Computed values

At the r²SCAN level, the (10-11) facet of ruthenium boride (Ru7B3) (P6_3mc, hexagonal) shows a surface energy of 2.88 J/m². According to r²SCAN, the (211) surface of MgAu14In (Amm2) has a surface energy of 0.82 J/m². At the r²SCAN level, the (20-21) facet of LaNiZn intermetallic (P-62m, hexagonal) (no spin) shows a surface energy of 1.03 J/m². According to r²SCAN, the (30-31) facet of Lu3In intermetallic (P6_3/mmc, hexagonal) has a surface energy of 1.13 J/m². At the r²SCAN level, the (100) facet of TiTa3Nb2 intermetallic (Cmmm, orthorhombic) shows a surface energy of 2.29 J/m². At the r²SCAN+rVV10 level, the (011) facet of ScGeTe4 (Cmc2_1, orthorhombic) shows a surface energy of 0.31 J/m². At the r²SCAN+rVV10 level, the (211) facet of MgAu7 intermetallic (Fm-3m, cubic) shows a surface energy of 1.29 J/m². According to r²SCAN, the (0001) facet of Al2CS (R-3m, rhombohedral) has a surface energy of 0.03 J/m². According to r²SCAN, the (100) facet of palladium telluride (PdTe) (P4_2/m, tetragonal) has a surface energy of 0.51 J/m². According to r²SCAN+rVV10, the (10-11) facet of CsSbTe2 (R-3m, rhombohedral) has a surface energy of 0.25 J/m². At the r²SCAN level, the (010) surface of Mo2Be3B2 (Cmmm) shows a surface energy of 1.52 J/m². According to r²SCAN, the (110) facet of L21 Pd2HfAl has a surface energy of 1.59 J/m².